Computed values

homogeneous gas-phase protolytic reaction between SnCl4 and HI producing SnCl3I and HCl by ωB97M-V//ωB97X-D3(BJ) => reaction enthalpy at 298 K -21.2 kJ/mol, Gibbs energy of reaction at 100 °C and 1 bar -24.1 kJ/mol, Gibbs energy of reaction at 200 °C and 1 bar -24.6 kJ/mol, Gibbs energy of reaction at 300 °C and 1 bar -25.1 kJ/mol, Gibbs energy of reaction at 400 °C and 1 bar -25.5 kJ/mol
Si(110) with a single hydrogen atom chemisorbed on each first-layer silicon atom, etch step (*Si)(*SiH)2SiH + H2O(g) → (*SiH)2SiH(OH) + *SiH (H2O breaking the Si-Si back bond), simulation box with 1.25 nm² in-plane area by r2SCAN+rVV10 => change in the cell's outward dipole (at the transition state, from the surface before the step) 0.27 e Å, Hirshfeld charge of the reacting O atom (at the transition state) -0.12 e, Hirshfeld charge of the reacting H atom (at the transition state) 0.11 e, change in the cell's outward dipole (with the products adsorbed, from the surface before the step) -0.06 e Å
free pair of neutral cobalt and xenon atoms, lowest-energy state found, separate α and β spatial orbitals by scalar-relativistic MP2 (remark: unlike r2SCAN's) => net number of unpaired spins (2.2 Å apart) 1
beta-N4Si3 (P63/m), C on the N site adjacent to B on the Si site (CN–BSi), charge +2, C1 symmetry, atom: the defect's C, with 1 N and 2 Si as neighbours by r2SCAN meta-GGA => single-atom (Einstein) wavenumber (stiffest axis, with all other atoms held) 1024 cm-1, single-atom (Einstein) wavenumber (middle axis, with all other atoms held) 847 cm-1, single-atom (Einstein) wavenumber (softest axis, with all other atoms held) 558 cm-1
SiBr2Cl adsorbed on Si-terminated tetragonal MoSi2(112) by optB88-vdW//rev-vdW-DF2 (remark: the same calculation in rev-vdW-DF2 missed its lab check) => formation energy (against HCl(g), SiH4(g), HBr(g) and H2(g)) -3.71 eV
the aqueous cleavage of the Si-N bond of Si(OSiH3)3-NHSiH3 (a cluster model of silicon oxynitride) by water (helped by H3PO4), 3 further explicit waters, etchant at 1 mol/L, associative path by PBE0-D3(BJ)/SMD//B3LYP-D4 (remark: this method missed its lab check) => Gibbs energy of the reactant complex relative to the separated reactants (25 °C) 22.8 kJ/mol, Gibbs energy of the first transition state relative to the separated reactants (Si-O forms, 25 °C) 67.7 kJ/mol, Gibbs energy of the first intermediate relative to the separated reactants (adduct, 25 °C) 46.9 kJ/mol, Gibbs energy of the second transition state relative to the separated reactants (H transfer, 25 °C) 47.5 kJ/mol, Gibbs energy of the second intermediate relative to the separated reactants (adduct, 25 °C) 20.1 kJ/mol, Gibbs energy of the third transition state relative to the separated reactants (Si-N breaks, 25 °C) 31.9 kJ/mol
amorphous 1:4:1 indium-gallium-zinc oxide, O atom (bonded to 3 Ga; 3.88 Å from the defect) (the lower in shift of 2 such) at interstitial H (charge +1; as a hydroxyl; nearest metals In at 2.4 Å, Ga at 2.5 Å, Ga at 2.6 Å, Ga at 2.8 Å and Ga at 3.0 Å) by r2SCAN meta-GGA (remark: not checked against measurements; a learned potential made the glass; without the cell's charged background, about 0.2 eV higher per unit of positive charge; with the core hole its sign may differ) => initial-state O 1s binding-energy shift (relative to its element's mean in the defect-free film) -0.14 eV, initial-state O 1s binding-energy shift (relative to the same atom without the defect) 0.16 eV
Y2ReC2 (Pnma), r2SCAN structure, axes b < a < c by DFT (PBEsol) => product ρλ of resistivity and mean free path (constant mean free path, along a) 20.4 ×10⁻¹⁶ Ω m², product ρλ of resistivity and mean free path (constant mean free path, along b) 31.0 ×10⁻¹⁶ Ω m², product ρλ of resistivity and mean free path (constant mean free path, along c) 32.6 ×10⁻¹⁶ Ω m², product ρλ of resistivity and mean free path (constant mean free path, from the conductivity's mean over directions) 26.8 ×10⁻¹⁶ Ω m²
tetragonal (P42/nmc) ZrO2 co-doped with La on 6.25% and Y on 6.25% of the cation sites, with compensating vacancies on 3.12% of the O sites, zero stress, one Zr28La2Y2O62 special quasirandom structure (SQS) by r2SCAN meta-GGA (remark: the same calculation in r2SCAN+rVV10 missed its lab check; the polar phase is strongly distorted) => energy relative to the polar Pca21 phase -25.2 meV per formula unit
ligand exchange [Hf(OH)4(H2O)2] + CH3O3S⁻ + H⁺ → [Hf(CH3O3S)(OH)3(H2O)2] + H2O in water, ligand, in any protonation state: methanesulfonate by ωB97M-V/SMD//B3LYP-D4 with 12 explicit outer waters plus a DLPNO-CCSD(T) correction found without them (remark: not checked against measurements, and ωB97M-V/SMD's mean absolute error on binding constants is 1.8 log units) => log10 of the equilibrium constant at 25 °C 6.0
amorphous In-Ga-Zn oxide (In:Ga:Zn = 1:3:6), Ga atom (bonded to 4 O; 2.86 Å from the defect) at interstitial H (charge -1; as a hydroxyl; nearest metals Zn at 2.4 Å, Zn at 2.5 Å, Ga at 2.8 Å, Ga at 2.9 Å and Zn at 2.9 Å) by LAK on r2SCAN geometries (remark: such values missed their lab check; a learned potential made the glass; it may ionize in a larger cell; metals trap two of the electrons, and in HSE06 such forms are almost never as stable as charge +1) => quadrupole coupling C_Q of ⁷¹Ga 18.3 MHz
cubic AsB (F-43m), H on the As site (HAs) by r2SCAN meta-GGA => unpaired electrons (charge +1) 1, unpaired electrons (charge -1) 1, local moment on the H atom (charge -1, in its PAW sphere) 0.00 μB